[rev-vdW-DF2//r²SCAN+rVV10] amorphous SiO2 slab terminated with OH at an areal density of 4.1 nm⁻², etch step (*O)SiF3 + H2S(g) → *OH + SiF3(SH)(g) (H2S breaking the last Si-O back bond; once the site has reacted with 2 HF), Si site with initial Si-F bond lengths of 1.56, 1.57 and 1.57 Å and Si-O of 1.60 Å, cleavage of the 1.60 Å bond, 1.45 nm² surface cell (remark: not checked against measurements; one patch of a glass that a learned potential made; one site of one small amorphous model; the surface is metastable, as it has a lower form): adsorption energy before reaction (negative if bound) = -0.42 eV, reaction energy (from the separated reactants to the separated products) = 0.79 eV, reaction energy (from the separated reactants to the separated products, at the best site found) = 0.59 eV, reaction energy (from the separated reactants to the adsorbed products, before desorption) = 0.33 eV
[r²SCAN+rVV10] Si(nPr)(OMe)3 adsorbed on TiN(111), with a full layer of NH in the places of the next N, non-dissociative adsorption, θ = 0.68 nm⁻² (remark: not checked against measurements; an idealized termination): adsorption energy (negative if bound) = -0.76 eV
[RPBE//rev-vdW-DF2] surface reaction Me-amd(ads) + N2H4(ads) → HMe-amd(ads) + NH2NH(ads) on Ru(10-15), HMe-amd: N,N'-dimethylacetamidine, Me-amd: N,N'-dimethylacetamidinate (remark: not checked against measurements): reaction energy (each species adsorbed separately) = 0.21 eV
[ωB97M-V//ωB97X-D3(BJ)] Cl atom loss from gaseous WHCl5 to form WHCl4 (remark: not checked against measurements): bond dissociation energy at 0 K = 2.05 eV
[HSE] interstitial C near the interface of SiO2 on the polar faces of 4H-SiC, 3.3 Å into the amorphous SiO2 from interface 1, the Si face, (0001), of 4H-SiC against SiO2, bonded to 1 O + 1 Si at charge +2, bonded to 1 O + 2 Si at charge -2 (remark: one site in one model; this method missed its lab check): isotropic C-13 hyperfine coupling of the atom with the most spin (charge state +1) = 316.3 MHz
[r²SCAN+rVV10//rev-vdW-DF2] adsorbed CC(O)CCO on Mo(321) (remark: the same calculation in rev-vdW-DF2 missed its lab check): formation energy (against CH4(g), H2O(g) and H2(g)) = 3.80 eV
[RPBE//rev-vdW-DF2] CH2C(C)CH2 on Al-terminated θ-CuAl2(001) (remark: the same calculation in rev-vdW-DF2 missed its lab check; the surface itself rearranges): formation energy (against CH4(g) and H2(g)) = 4.97 eV
[HSE] (012) TB in monoclinic HfO2 (remark: from thin grains and few k-points, so it can be tenths of an eV off; a lower structure may exist; may depend on the cell's size; the boundary is a wide layer): calculated band gap = 5.75 eV, highest occupied level relative to the bulk valence band maximum = -0.15 eV, lowest empty level relative to the bulk conduction band minimum = -0.12 eV
[harmonic transition-state theory on r²SCAN+rVV10//rev-vdW-DF2] reaction [CH3][N]1[SiH]2[N]([CH3])[C]12[CH3]* → cyclo[C(CH3)(NCH3)N(CH3)SiH]* on Ir(111) (remark: the same calculation in rev-vdW-DF2 missed its lab check on barriers; a bond is so stretched that an adsorbate may be little more than its pieces; it probably has a faster way to split; further bonds break past the saddle): log10 of the backward rate constant in s⁻¹ (300 °C) = 12.9
[r²SCAN] amorphous InGaZnO4 of low density (4.75 g/cm³), Ga atom (bonded to 4 O at 1.82 to 1.87 Å) (the lower in coupling of 2 such), defect-free, quenched sample 5 (remark: such values missed their lab check; a learned potential made the glass): quadrupole coupling C_Q of ⁷¹Ga = -12.8 MHz, field-gradient asymmetry η = 0.89
[r²SCAN+rVV10] YF3(010) facet, reaction Y(NMe2)* + F* + HNMe2(g) → Y(NMe2)2* + HF(g) at a top Y atom (originally bonded to 8 F), simulation cell with a 1.66 nm² cross-section parallel to the surface (remark: not checked against measurements; a state may be metastable): reaction energy of the ligand's uptake = 1.52 eV
[rev-vdW-DF2] SiF2CH3* ⟶ SiFCH3* + F* at the Si-terminated (011) facet of IrSi (lattice constants b < a < c): Si-F distance in the transition state (breaking bond) = 2.05 Å, magnitude of the transition state's imaginary frequency (rigid slab) = 82 cm-1, net Bader charge on the adsorbate in the transition state = 0.04 e, zero-point correction to the forward barrier = -0.01 eV